## MgZnO2 (Pmc21), on the lattice of CdZnO2
WC results
arithmetic mean of the Voigt and Reuss shear moduli: 42.05 GPa
Young's modulus E in the Hill approximation: 105.5 GPa
ν_H: 0.254
polycrystalline longitudinal sound velocity: 5.877 km/s
transverse wave speed c_T in a polycrystalline solid: 3.373 km/s

## NaZnAs (P4/nmm)
PBEsol results
arithmetic mean of the Voigt and Reuss shear moduli: 23.58 GPa
Young's modulus E in the Hill approximation: 59.75 GPa
elastic stiffness constant C11: 101.4 GPa
elastic stiffness constant C12: 15.63 GPa
elastic stiffness constant C13: 21.72 GPa

## ScLiSn (F-43m)
PET-MAD-S 1.6 (machine-learned potential) results
arithmetic mean of the Voigt and Reuss shear moduli: 27.25 GPa
Young's modulus E in the Hill approximation: 69.71 GPa
elastic stiffness constant C11: 77.93 GPa
elastic stiffness constant C12: 39.95 GPa
elastic stiffness constant C44: 34.71 GPa
ν_H: 0.279

## WHfSi₂O₈ (Pm)
CHGNet 0.3.0 (machine-learned potential) results
arithmetic mean of the Voigt and Reuss shear moduli: 78.09 GPa
Young's modulus E in the Hill approximation: 209.1 GPa
ν_H: 0.339
polycrystalline longitudinal sound velocity: 6.570 km/s
transverse wave speed c_T in a polycrystalline solid: 3.242 km/s
Debye temperature Θ_D from the average sound velocity: 500.0 K